Compound; Symmetry; Functional; Remark; Result
monoclinic Sb2S3; No. 12; HSE06 with spin–orbit coupling; -; S (undoped, 900 K) -432 μV K⁻¹
orthorhombic TiGeTe4; No. 36; r2SCAN with spin–orbit coupling; The undoped crystal's own electrons and holes change the coefficient by 10 μV/K or more up to 10¹⁸ per cm³ at 300 K, up to 10¹⁹ at 600 K and up to 10²⁰ at 900 K, and the second set's often at heavier doping and lower temperature too. Those values hang on the gap, and on giving electrons and holes the same relaxation time. r2SCAN usually makes a gap too narrow. HSE06 gives these bands a gap of 0.61 eV; "intrinsic a-axis thermopower at 300 K -109 μV K⁻¹; intrinsic a-axis thermopower at 600 K -29 μV K⁻¹; intrinsic a-axis thermopower at 900 K 45 μV K⁻¹; Seebeck coefficient along b at zero doping and T = 300 K -106 μV K⁻¹; Seebeck coefficient along b at zero doping and T = 600 K -24 μV K⁻¹; Seebeck coefficient along b at zero doping and T = 900 K 11 μV K⁻¹"